Simulation summary

H on hfac-precovered Ru(0001) (1.3 hfac nm⁻²), 1.59 nm² cell, hfac: hexafluoroacetylacetonate | rev-vdW-DF2 | shortest interfacial H–Ru bond, adsorbate H to surface Ru 1.90 angstrom